First-principles data

According to PBEsol, w-Al0.67Sc0.33N with 6.25% Si and 2.08% compensating vacancies on the cation sublattice (stress-free, one quasi-random Al28Sc16Si3N48 cell) (remark: not checked against measurements) has an a-axis length of 3.252 Å and a cell parameter c of 5.003 Å.
According to PBE0-D3(BJ), gaseous SiPh(OMe)3 has a μ of 0.94 D, an E_HOMO of -7.34 eV, a calculated HOMO/LUMO gap, ΔE_H-L of 6.70 eV, a zero-point vibrational correction of 578.7 kJ/mol, a S⦵(298 K) of 524 J/(mol K) and a calculated harmonic wavenumber of the strongest IR absorption band of 1147 cm⁻¹.
At the r²SCAN ΔSCF on r²SCAN+rVV10 geometries level, a Cl atom (bonded to Ta, and to Si of the surface) of intact adsorbed TaCl5 on clean (010)-oriented NiSi surface (Pnma convention, b shorter than a and c) (coverage 0.89 per nm²) (remark: not checked against measurements; the thin slab distorts; the surface is metastable, as it has a lower form; at best metastable, as a reacted form is lower) shows a Cl 2p3/2 BE shift (adsorbate-free surface's work function added, ref. Ta-bound Cl in TaCl5 gas, 2.32 Å from its non-H neighbor) of -1.41 eV, an initial-state part of the Cl 2p3/2 shift (relative to Cl bonded to Ta in gaseous TaCl5, 2.32 Å from its heavy neighbour, after adding the adsorbate-free surface's work function) of 0.75 eV and a final-state (screening) part of the Cl 2p3/2 shift (relative to Cl bonded to Ta in gaseous TaCl5, 2.32 Å from its heavy neighbour, after adding the adsorbate-free surface's work function) of -2.16 eV.
At the optB88-vdW//rev-vdW-DF2 level, the elementary step CHNH* + * → CH* + NH* on Si-terminated NiSi2(111) (remark: not checked against measurements) shows a reaction energy with each species adsorbed separately of 0.43 eV.
According to LAK on r²SCAN geometries, an O atom (bonded to 4 In; 3.27 Å from the defect) at an O vacancy holding two H (charge +2; as one H on metal and a hydroxyl; the missing O was bonded to 3 In and 1 Zn; nearest metals Zn at 1.9 Å, In at 2.1 Å, In at 2.2 Å, In at 2.4 Å and In at 3.6 Å) in amorphous oxide with a metal composition of In:Ga:Zn = 4:1:1 (remark: such values missed their lab check; a learned potential made the glass) has an electric quadrupole coupling constant C_Q of the O-17 nucleus of -2.86 MHz.
According to HSE06+rVV10 on r²SCAN+rVV10 geometries, single Pb atom on defective monolayer h-BN (free-standing, 4-atom vacancy: one B and its three first neighbours) (remark: not checked against measurements; the path didn't fully converge; assumes that the spin changes freely) has a permeation barrier across the sheet, referenced to the landing site of 2.86 eV.
According to rev-vdW-DF2, cyclo[CH2CH2CHCHCH] adsorbed on Mo/N-terminated β-Mo2N(001) has a shortest adsorbate-to-substrate C–Mo bond distance of 2.22 Å, a shortest adsorbate-to-substrate H–Mo bond distance of 2.00 Å, a maximum C–H bond distance in the adsorbate of 1.17 Å and a d_max(C-C) within the adsorbate of 1.55 Å.
In experiments on GaAs (F-43m), the defect level below the conduction band is 0.0058 eV (for Pb, donor). At the G0W0@r²SCAN + r²SCAN relaxation energies level, Pb on Ga's site in zinc-blende GaAs (space group F-43m) (remark: spin-orbit coupling matters here, and is left out; not converged with the cell's size; not checked against measurements) shows a transition level ε(+1/0) measured from the VBM of 1.34 eV.
According to scalar-relativistic r²SCAN, the B–V pair (neutral atoms, isolated) (lowest electronic state found, the interaction energy over the bare nuclei's repulsion) (remark: not checked against measurements) has a screening function χ at an internuclear separation of 0.1 Å of 0.511, a screening function χ at an internuclear separation of 0.125 Å of 0.449, a screening function χ at an internuclear separation of 0.15 Å of 0.397, a screening function χ at an internuclear separation of 0.2 Å of 0.313, a screening function χ at an internuclear separation of 0.25 Å of 0.245 and a screening function χ at an internuclear separation of 0.3 Å of 0.193.
At the r²SCAN+rVV10 level, a (111) slab in vacuum with 8 cation layers cleaved from bulk cubic ZrO2 (space group P-43m) (bare, held to its symmetry) (remark: not checked against measurements; keeps its phase only while its symmetry is held) shows an average bond length of 3-fold coordinated O at the surface with the lower vacuum level of 2.23 Å, an avg. O Bader charge (bound to 3 cations, lower-E_vac face) of -1.34 e, an average bond length of 4-fold coordinated O at the surface with the lower vacuum level of 2.20 Å and an avg. O Bader charge (bound to 4 cations, lower-E_vac face) of -1.35 e.
According to rev-vdW-DF2, adsorbed cyclic C(CH2CH3)CH2CH2CH2CH on the CoAl(110) surface exposing both Al and Co has a shortest adsorbate-to-substrate C–Co bond distance of 2.07 Å, a shortest adsorbate-to-substrate C–Al bond distance of 2.38 Å, a shortest adsorbate-to-substrate H–Co bond distance of 1.75 Å, a d_max(C-C) within the adsorbate of 1.56 Å and a C–H bond length in the adsorbate of 1.17 Å.
At the LAK on r²SCAN geometries level, a Ga atom (bonded to 4 O; 3.58 Å from the defect) at interstitial H (charge -1; as H on metal; nearest metals In at 1.8 Å, Zn at 2.2 Å, Zn at 2.9 Å, Zn at 2.9 Å and Ga at 3.1 Å) in amorphous oxide with a metal composition of In:Ga:Zn = 1:3:2 (remark: such values missed their lab check; a learned potential made the glass; usually not the lowest form at this charge; includes a lasting rearrangement of the glass) shows a quadrupole interaction constant C_Q of the ⁷¹Ga nucleus of 22.0 MHz.
At the rev-vdW-DF2 level, C2H6 adsorbed on the clean Cu(111) surface (coverage 1.14 per nm², intact) (remark: the same calculation in r2SCAN+rVV10 missed its lab check) shows a ΔE_ads (negative means binding) of -0.20 eV.
At the HSE06 on r²SCAN geometries level, P63mc ZnO containing 2.6×10²¹ cm⁻³ of Y_Zn substitutional defects (6.25% of Zn sites) (periodic array of neutral dopants, at the undoped r2SCAN lattice, no spin-orbit coupling) (remark: not checked against measurements) shows a change in energy with doping of the lowest level arising from valence band edge splitting of -0.611 eV, a weight of the lowest split VBM level in the spectral function of 7 %, a shift of the second-lowest VBM sublevel (doped − undoped) of -0.019 eV and a second-lowest-sublevel spectral weight of the split valence band edge E_v of 77 %.
According to LDA, tetragonal (P42/nmc) Hf0.5Zr0.5O2 (clamped to the polar phase's (011) plane at 0% biaxial strain, in its own lowest orientation, one quasi-random Hf16Zr16O64 cell) (remark: the same calculation in r2SCAN+rVV10 missed its lab check; functionals disagree widely) has an average clamped static dielectric constant of 54.7, a static permittivity normal to the film at fixed strain, with its fourfold axis in the film's plane of 74.4, a lowest eigenvalue of the clamped static dielectric tensor of 18.6, an intermediate principal component of the static permittivity tensor (clamped) of 71.1 and a greatest principal value of the static relative permittivity tensor at zero strain change of 74.4.
According to HSE06, B on Si's site next to a vacancy of Si in diamond cubic Si (space group Fd-3m) (in its lowest form at each charge) has a lowest eigenvalue of the elastic dipole tensor in charge state +1, with the Fermi level at the VBM (positive for lattice expansion) of -14.9 eV, a middle of the three eigenvalues of the elastic dipole P, charge state q = +1, Fermi level pinned at the VBM, P > 0 for expansion of -14.9 eV and a P_1 in the +1 charge state for E_F = E_v (elastic dipole principal values ordered P_1 ≥ P_2 ≥ P_3, positive for dilatation of the crystal) of -0.8 eV.